HISS predicts that interstitial Zn in diamond cubic Si (Fd-3m) (net spin 0 μB at charge +2 and 1 μB at charge +1) (remark: such values missed their lab check) has an emission width at 0 K (electron capture at charge +2) of 0.05 eV and an emission width at 0 K (hole capture at charge +1) of 0.05 eV.

HSE06 on r²SCAN geometries gives an In atom (bonded to 5 O; 3.74 Å from the defect) at an O vacancy (charge 0; the missing O was bonded to 1 In, 1 Ga and 1 Zn; nearest metals Zn at 1.5 Å, Ga at 1.7 Å, In at 2.7 Å, Zn at 3.2 Å and Zn at 3.4 Å) in amorphous In-Ga-Zn-O (In:Ga:Zn = 5:1:6) (remark: such values missed their lab check, which had only other elements; a learned potential made the glass; it may ionize in a larger cell) a quadrupole coupling C_Q of ¹¹⁵In of -267 MHz.

r²SCAN-D4/SMD//B3LYP-D4 with 12 explicit outer waters predicts that the aqueous equilibrium [MoO3(OH)]⁻ + C3H4O4 ⇌ [MoO2(C3H2O4)(OH)(H2O)]⁻ (ligand, in any protonation state: malonate) (remark: not checked against measurements, and ωB97M-V/SMD's mean absolute error on binding constants is 1.8 log units) has a log10 of the equilibrium constant at 25 °C of -0.2.

DD-PBE0 on HSE06 geometries gives a H–vacancy defect pair (H(i)–v(Ga)) in IGZO (InGaZnO4) (P2/m, monoclinic) (Ga and Zn ordered in rows, charge -1, spin 1/2, about C1 symmetry, nucleus: O with 2 Ga at 1.89 to 2.18 Å and 2 Zn at 1.98 to 1.99 Å, 2.55 Å from the atom with the most spin) (remark: this charge is never the stable one; the sign means little, as η is near 1) a quadrupole coupling eQVzz/h of ¹⁷O of 2.95 MHz.

DFT (r2SCAN) predicts that an O atom (bonded to 1 In and 3 Zn; 3.12 Å from the defect) at an O vacancy (charge 0; the missing O was bonded to 4 Zn; nearest metals Zn at 1.7 Å, Zn at 1.8 Å, Zn at 2.0 Å, Zn at 2.1 Å and Zn at 2.8 Å) in amorphous In-Ga-Zn-O (In:Ga:Zn = 1:1:4) (remark: not checked against measurements; a learned potential made the glass; with the core hole its sign may differ) has an initial-state O 1s binding-energy shift (relative to its element's mean in the defect-free film) of -0.14 eV and an initial-state O 1s binding-energy shift (relative to the same atom without the defect) of -0.05 eV.

harmonic transition-state theory on r²SCAN+rVV10//rev-vdW-DF2 predicts that the reaction SiCl* + H* → HCl* + Si* on Si-terminated MnP-type RhSi(011) (axes b < a < c) (remark: the same calculation in rev-vdW-DF2 missed its lab check on barriers) has a log10 of the forward rate constant in s⁻¹ (200 °C, per site at unit coverages) of -2.8, a log10 of the forward rate constant in s⁻¹ (300 °C, per site at unit coverages) of 0.0, a log10 of the forward rate constant in s⁻¹ (400 °C, per site at unit coverages) of 1.9 and a log10 of the backward rate constant in s⁻¹ (300 °C, per site at unit coverages) of 8.5.

HISS predicts that V_O with added N near the a-Al2O3/a-InGaZnO4 interface (at a depth of 1.5 Å in amorphous InGaZnO4 from interface 1) (remark: one site in one model; shallow levels aren't counted; the passivant doesn't stay bonded at the defect; the defect moves or rebonds away from this site; a nearby site is lower; a lower state of another sort isn't counted; includes a wider rearrangement of the stack; its depth differs with its charge) has a stable charge with the Fermi level at the VBM of amorphous InGaZnO4 of 4 e and a stable charge with the Fermi level at the CBM of amorphous InGaZnO4 of -1 e.

optB88-vdW//rev-vdW-DF2 predicts that *SiCl2I2 → *SiCl2I + *I on t-MoSi2(112) (tetragonal phase, Si-terminated) (remark: not checked against measurements; an adsorbate has partly split) has a reaction energy (each species adsorbed separately) of -1.31 eV.